reaction WO(NH2)2(g) → W(NH2)2(g) + O(g) | ωB97M-V//ωB97X-D3(BJ) (remark: not checked against measurements; a ground state's spin is unsure) | bond dissociation energy at 0 K: 8.00 eV
gas-phase dissociation P(iPr)Cl2 → P(iPr)Cl + Cl | r2SCAN-D4//ωB97X-D3(BJ) (remark: not checked against measurements) | bond dissociation energy at 0 K: 3.43 eV
reaction RhO(OH)2(g) → Rh(OH)2(g) + O(g) | B2GP-PLYP-D3(BJ)//ωB97X-D3(BJ) (remark: not checked against measurements) | bond dissociation energy at 0 K: 4.19 eV
the gas-phase dissociation GaH2(NMe3) → GaH2 + NMe3 | B2GP-PLYP-D3(BJ)//ωB97X-D3(BJ) (remark: not checked against measurements) | bond dissociation energy at 0 K: 0.98 eV